DFT results

Q: What does r2SCAN+rVV10 give for H2O adsorbed on a full inhibitor layer of octylphosphonic acid (bound by OctPO3H2 → PC8H18O3* + ½ H2; 5.4 per nm²) on clean Cu(111) surface (1.48 nm² cell) (remark: includes a rearrangement of the surface)?
A: The shortest distance from the molecule's O to the surface's Cu is 2.08 Å, the shortest distance from the molecule's O to the surface's H is 1.68 Å, the shortest distance from the molecule's H to the surface's O is 1.83 Å and the net Bader charge of the adsorbed molecule is 0.04 e.

Q: What does r2SCAN+rVV10 give for bis(acetylacetonato)dioxomolybdenum adsorbed on native copper oxide modeled as Cu2O(100) with 5.6 bridging OH nm⁻² (1.43 nm² cell) (remark: crowded by its periodic images)?
A: The shortest distance from the molecule's O to the surface's Cu is 2.10 Å, the shortest distance from the molecule's O to the surface's H is 1.92 Å, the elongation of the molecule's most stretched Mo-O bond on adsorption is 6 % and the net Bader charge of the adsorbed molecule is -0.46 e.